formula & space group & system & functional & result \\
\hline
NbKSe2 & P63/mmc & temperature: 600, doping: 19 & scattering in proportion to the density of states in r²SCAN with spin-orbit coupling & Seebeck coefficient at 600 K and an electron concentration of 10¹⁹ cm⁻³ (scattering rate proportional to the DOS) -494 μV K⁻¹; thermopower at 600 K for 10¹⁹ cm⁻³ hole doping with a scattering rate proportional to the density of states 272 μV K⁻¹ \\
Ba2Bi & I4/mmm & - & r²SCAN+rVV10 & majority-minus-minority spin polarisation of the current 0.00 %; rms group velocity of electrons at the Fermi energy 3.67 10⁵ m/s; smallest principal plasma frequency 0.52 eV; ρ × λ 54.6 10⁻¹⁶ Ω m²; minimum ρλ over the transport axes 37.6 10⁻¹⁶ Ω m²; resistivity × electron MFP, worst axis 553.4 10⁻¹⁶ Ω m² \\
TlPb2Se3 & P-3m1 & - & G0W0 from r²SCAN & G0W0 band narrowing at the Fermi level (r2SCAN starting point) 0.00 %; occupied band width W_occ (G0W0 starting from r²SCAN) 6.00 eV; G0W0 quasiparticle weight at the Fermi level (r2SCAN starting point) 0.708 \\
Fe8CoZn3O16 & P-4m2 & - & r2SCAN meta-GGA & theoretical Eg 0.47 eV \\